First-principles data

Compound & Symmetry & System & Functional & Remark & Result \\
\hline
Zn₂Cu₄Y & I4/mmm & (1 0 0)-oriented surface, 15.9 Å film & HSE06 & - & work function 4.0 eV \\
IrFe₃ & R3̄m & - & HSE06 & doubtful: it includes the strain energy of another functional's geometry & energy of formation -0.2 eV per atom \\
Zn₂CdSeTe₂ & I4̄m2 & neutral vacancy on the Zn sublattice (V_Zn), 30-atom cell, from the pure elements & r²SCAN+SOC & doubtful: it includes the strain energy of another functional's geometry & defect formation energy 2.6 eV \\
ScMg₄Se₅ & I4/mmm & (0 0 1)-oriented surface, 13.7 Å film & SOGGA & doubtful: it includes the strain energy of another functional's geometry & surface energy 0.5 J/m² \\
Pt₅Co₃ & P4/mmm & (1 1 0)-oriented surface, 3.8 Å film & r2SCAN & - & density of states within about 0.2 eV of the Fermi level 0.875 states/eV per atom; spin polarisation near the Fermi level -50.52 %; largest spin moment on one atom 2.289 μB \\
InCoTi₂ & C2/m & - & r²SCAN+rVV10 & - & density of states within about 0.2 eV of the Fermi level 0.816 states/eV per atom \\
alpha-VAgO₃ & - & (0 0 1)-oriented surface, 10.6 Å film & HISS & - & electron affinity 4.5 eV \\
CuTbSb₂ & P4/nmm & - & MACE-MPA-0 (machine-learned potential) & - & energy of formation -0.6 eV per atom \\
Ir₂La₃ & R3̄ & Sr at the La position (Sr_La) (10-fold site), 5.56% Sr & AM05 & - & density of states within about 0.4 eV of the Fermi level 0.740 states/eV per atom \\
ZrSeHI & R3m & - & PET-MAD-S 1.6+D3(BJ) (machine-learned potential) & - & lowest optical phonon at the zone centre (negative if imaginary) 105.7 cm⁻¹ \\
LaRuNiGa2 & P4/nmm & (100) surface, 6.5 Å film & HSE06 & doubtful: it includes the strain energy of another functional's geometry & surface energy 1.4 J/m² \\
In5GaAs3Sb3 & Cm & neutral As-on-In antisite (site 2 of 5), 36-atom cell & HSE06 & - & computed gap between filled and empty levels 0.000 eV \\
YGe₃ & Cmcm & (1 0 0)-oriented surface, 4.0 Å film & r2SCAN & - & computed band gap 0.0 eV \\
beta-cristobalite-type GeO2 & I-42d & (110) surface, 7.2 Å film & LDA & - & electron affinity 5.9 eV \\
Zr₂HfCa₃N₆ & C2/m & (1 0 0)-oriented surface, 21.1 Å film & r2SCAN & - & electron affinity 2.6 eV \\
grossite (Al₄CaO₇) & - & Ge at the O position (Ge_O) (site 1 of 4), 1 in 28 & SevenNet-l3i5 (machine-learned potential) & - & substitution energy 9.3 eV \\
PtRh₄Ti₅ & P4/mmm & (1 1 0)-oriented surface, 6.1 Å film & LDA & - & density of states within about 0.2 eV of the Fermi level 0.978 states/eV per atom \\
MnAg3S4 & I-42m & - & HSE06 & - & net moment 0.2 μB per atom \\
Ti₄GeC₂P & P6̄m2 & - & PBEsol & - & density of states within about 0.4 eV of the Fermi level 0.416 states/eV per atom \\
In₂Pd₃PtY₂ & P3m1 & Cd at the In position (Cd_In) (next to 6 Pd), 1 in 8 & PET-MAD-S 1.6 (machine-learned potential) & - & substitution energy 0.5 eV \\
CaLa3In12 & P4/mmm & - & PBEsol & - & density of states within about 0.4 eV of the Fermi level 0.505 states/eV per atom \\
Ag₂TeI₆ & P3̄1m & - & HISS+SOC & - & computed smallest direct gap 1.838 eV \\
Al₃Rh₂Ru & P4/mmm & Zn at the Al position (Zn_Al) (8-fold site), 1 in 12 & AM05 & doubtful: it includes the strain energy of another functional's geometry & substitution energy 1.3 eV \\
SnZnRh & F4̄3m & (1 1 0)-oriented surface, 8.6 Å film & r2SCAN & - & mean distance to the nearest neighbour 2.552 Å; distance between the film's outermost nuclei 6.549 Å; shortest distance between two atoms 2.511 Å \\
In₈ZnAg₃ & Pm3̄m & (1 1 1)-oriented surface, 3.8 Å film & PBEsol & doubtful & density of states within about 0.2 eV of the Fermi level 0.220 states/eV per atom \\
ordered Zr₀.₅Ti₀.₅PtSi & R3m & - & r2SCAN & - & hole mass (harmonic mean over directions) 0.581 m_e \\
SnGe₇Si₄ & Pm & - & r²SCAN-L & - & computed widest gap near the Fermi level 0.211 eV; computed gap between filled and empty levels 0.211 eV \\
Sc₂Te₃ & R3̄ & - & r²SCAN+SOC & doubtful: the gap is so narrow that the bands may be inverted & mean electron mass 0.94 electron masses \\
Al₂Cu₃Ti & P6₃/mmc & neutral vacancy on the Al sublattice (V_Al), 48-atom cell, from the pure elements & HSE06 & doubtful: it includes the strain energy of another functional's geometry & defect formation energy 1.5 eV \\
FeTa₂B₂ & P4/mbm & - & PBEsol+DMFT & - & largest lasting moment of a d shell in the paramagnet 1.579 μB; largest instantaneous moment of a d shell 2.147 μB \\
NiCoSi & Pnma & (1 1 0)-oriented surface, 7.3 Å film & HSE06 & - & density of states within about 0.2 eV of the Fermi level 0.169 states/eV per atom; spin polarisation near the Fermi level 61.07 %; largest spin moment on one atom 1.775 μB \\
In₃Se₂ & R3̄m & (101̄1)-oriented surface, 10.5 Å film & HSE12 & - & density of states within about 0.2 eV of the Fermi level 0.170 states/eV per atom \\